First-principles data

At the RPBE level, the Ga2In≡As• dangling-bond center near the Al2O3/In0.5Ga0.5As(110) interface (1.1 Å into the In0.5Ga0.5As from interface 2, the lower (110) face of In0.5Ga0.5As against Al2O3, total charge 0, reaction: As-H + H2O → As-OH + H2) (remark: one path at one site in one model; an end point may not be fully relaxed; the path dips below its start; not checked against measurements) shows a reaction energy of 0.92 eV. At the HISS level, near-interfacial V_O in a stack of nitrided SiO2 on the polar basal planes of 4H-SiC (5.6 Å into the amorphous SiO2 from interface 1, the Si face, (0001), of 4H-SiC against nitrided SiO2, total charge 0, reaction: Si-Si + HF → Si-F + H-Si) (remark: one path at one site in one model; an end point may not be fully relaxed; may include a change elsewhere in the stack; not checked against measurements) shows a reaction energy of -2.79 eV.